Computed values

[DFT (PBEsol)] hexagonal HfVN2(11-20) (P-6m2), 5.9 Å film: DOS within ~0.2 eV of EF = 0.721 states/eV per atom
[DFT (PBEsol)] trigonal Sn2SiGe3(11-20) (P3m1), 8.4 Å film, hydrogen-capped: surface formation energy with respect to the bulk and H2 molecules = 0.281 J m-2
[DFT (PBE)] monoclinic CSi5 (C2/m), arsenic replacing carbon, 1 in 6: lattice parameter a = 6.279 Å, cell parameter along the b axis = 10.99 Å, unit cell dimension c = 6.263 Å, d_avg (doped site to nearest atom) = 2.146 Å, change in average atomic volume = 4.156 %
[r2SCAN+rVV10] rhombohedral GeBiSbTe4 (R3m), 2D sheet, 2 layers (remark: doubtful): IP = 4.14 eV
[PET-MAD-S 1.6 (machine-learned potential)] c-BN(110), 6.4 Å film: surface energy σ = 2.93 J m-2
[r2SCAN+D3(BJ)] Ga4TeSeS2 (Cm), sheet, 1 layer (remark: doubtful): IP = 5.75 eV
[DFT (PBEsol)] monoclinic Sc2Zn2InGaO8 (Cm), neutral vacant scandium site (site 2 of 2), 28-atom cell: mean radial displacement of the defect's first coordination shell (positive outward) = 0.265 Å, largest atomic shift in the host crystal = 0.723 Å
[PBE+U] VO2(R), (100) slab, 6.9 Å film (remark: doubtful: the cells may be in different spin or electronic states, so their differences needn't come from the stated change): DOS within ~0.2 eV of EF = 0.259 states/eV per atom
[DFT (PBE)] tetragonal TiSb2(101) (I4/mcm), 6.6 Å film: surface energy σ = 0.88 J m-2
[rev-vdW-DF2] tetragonal RuCuAl4 (I422): DOS within ~0.2 eV of EF = 0.491 states/eV per atom
[AM05] rhombohedral CoNiAl3 (R3m), zinc replacing nickel, 25% Zn: DOS within ~0.4 eV of EF = 0.748 states/eV per atom, spin polarization ratio near the Fermi energy = -22.97 %, total magnetization of the cell = 3.38 μ_B, maximum local spin moment = 1.036 μ_B
[DFT (PBEsol)] rhombohedral LuAlO3 (R-3c) (remark: doubtful): formation energy = -3.46 eV atom⁻¹
[rSCAN] orthorhombic Al5P3As2(100) (Imm2), 7.9 Å film (remark: doubtful: it includes the strain energy of another functional's geometry): surface energy σ = 0.95 J m-2
[HSE06@PBE] chalcopyrite ZnGeP2(110), 3.9 Å film: computed energy band gap = 2.04 eV [measured: bulk ZnGeP2 (chalcopyrite, I-42d): band gap = 2.2 eV (298 K)]
[SevenNet-0 (machine-learned potential)] monoclinic Mn2Fe3 (C2/m): arithmetic mean of the Voigt and Reuss shear moduli = 93.67 GPa, VRH Young's modulus = 252.6 GPa, νH = 0.348, longitudinal sound speed in the polycrystalline material = 6.795 km s⁻¹, speed of sound (shear waves, polycrystal) = 3.280 km s⁻¹, elastic Debye temperature θD = 500.0 K
[DFT (PBE)] C14 SrMg2 (P63/mmc), Zr substituting for Sr, 25% Zr: lattice parameter a = 6.274 Å, unit cell dimension c = 10.08 Å, average of the 16 shortest interatomic distances from the doping site = 3.631 Å, change in average atomic volume = -8.739 %
[r2SCAN+SOC] monoclinic In2Te2S (Cm) (remark: doubtful: it includes the strain energy of another functional's geometry): formation energy referenced to the Imm2 phases of In2Te3 and In2S3 = 30.22 meV/atom
[DFT (PBEsol)] orthorhombic AsSbSeTe2 (Imm2): volume per atom = 26.7 Å3/atom
[DFT (r2SCAN)] tetragonal Zr3Ga2(100) (P4/mbm), 10.9 Å film (remark: doubtful: it includes the strain energy of another functional's geometry): surface energy σ = 2.15 J m-2
[DFT (LDA)] L12 Ni3Fe (Pm-3m), (111) surface, 8.2 Å film: DOS within ~0.2 eV of EF = 0.932 states/eV per atom, spin polarization ratio near the Fermi energy = -66.11 %, maximum local spin moment = 2.852 μ_B
[r2SCAN+D3(BJ)] monoclinic Ge2SiN4 (Pm), neutral vacant nitrogen site (site 8 of 8), 28-atom cell (remark: doubtful): total magnetization of the cell = 0.417 μ_B, maximum local spin moment = 0.070 μ_B
[DFT (LDA)] trigonal CaGaGeH (P3m1): computed lowest direct bandgap = 0.555 eV
[DFT (PBE)] tetragonal La4BiSb (I4mm), tin replacing antimony, 1 in 5: DOS within ~0.4 eV of EF = 1.230 states/eV per atom
[PET-OMat-S (machine-learned potential)] rhombohedral NaSbSSe (R3m): stiffness matrix element C44 = 19.35 GPa, νH = 0.267, longitudinal sound speed in the polycrystalline material = 3.930 km s⁻¹, speed of sound (shear waves, polycrystal) = 2.217 km s⁻¹, elastic Debye temperature θD = 251.4 K